Calculated properties

HfPb2S4 (Pbam, orthorhombic) was studied in r2SCAN+rVV10, where its cell volume per atom equals 24 Å^3/atom.
K2CeCu2Se4 (C2/m) was studied in r2SCAN+rVV10, where its cell volume per atom equals 25 Å^3/atom.
C2SbTi3 (P63/mmc, hexagonal) was studied in r2SCAN meta-GGA, where its interband contribution to ε2 at 3 eV equals 14 and its interband contribution to ε2 at 5 eV equals 11.
CaCoN4Np2 (Cmcm, orthorhombic) was studied in r2SCAN meta-GGA, where its volume magnetization μ0M equals 0.31 T and its spin polarization at the Fermi level equals 100 %.
V4CuGaC2 (P-6m2) was studied in r2SCAN meta-GGA, where its principal EFG component Vzz at the Cu site equals -4.17 ×10²¹ V/m², its ηQ(Cu) equals 0.00, its absolute value of the nuclear quadrupole coupling constant of copper equals 22.2 MHz, its highest nuclear quadrupole resonance frequency of copper equals 11.1 MHz, its principal EFG component Vzz at the Ga site equals -13.0 ×10²¹ V/m² and its ηQ(Ga) equals 0.00.
MnPt3Te8 (R-3m) was studied in r2SCAN+rVV10, where its principal EFG component Vzz at the Mn site equals 1.40 ×10²¹ V/m², its ηQ(Mn) equals 0.00, its absolute value of the nuclear quadrupole coupling constant of manganese equals 11.1 MHz and its highest nuclear quadrupole resonance frequency of manganese equals 3.34 MHz.
In3IrPtTi3 (P-6, hexagonal) was studied in r2SCAN meta-GGA, where its mean combined spin moment of each Ti atom and the polarization it induces equals 0.40 μB.
Within r2SCAN meta-GGA, Au6HfSc (Pmm2, orthorhombic) is found to have an ε1 at 633 nm of 0.02 and an ε2 at 633 nm of 15.
BaCe2ZnS5 (I4/mcm) was studied in r2SCAN meta-GGA, where its ∂Eg/∂p equals -54.5 meV/GPa, its calculated slope of Eg versus the natural logarithm of volume equals 3.39 eV, its calculated change in the smallest direct energy gap per unit volumetric strain equals 3.39 eV, its relative change in magnetic moment per unit volumetric strain, (dM/M)/(dV/V) equals 0.11 and its inverse volume compressibility equals 62.2 GPa.
F5GeKMn (C2/c, monoclinic) was studied in r2SCAN+U, where its conduction-band effective mass equals 2.10 mₑ.
Cl8KLiNp2 (P-1, triclinic) was studied in r2SCAN+U, where its size of the spin moment per neptunium atom with spin-orbit interaction included equals 3.56 μB and its net spin magnetic moment including spin–orbit interaction equals 7.76 μB per formula unit.
C2Ga2NbTa3 (P3m1, trigonal) was studied in r2SCAN meta-GGA, where its number of electrons in occupied 5d states per Ta atom equals 3.9, its barycentre of the filled part of the Ta 5d band referenced to the Fermi energy equals -3.68 eV, its number of electrons in occupied 4d states per Nb atom equals 4.1, its barycentre of the filled part of the Nb 4d band referenced to the Fermi energy equals -3.39 eV, its number of electrons in occupied 4s states per Ga atom equals 1.1 and its barycentre of the filled part of the Ga 4s band referenced to the Fermi energy equals -6.83 eV.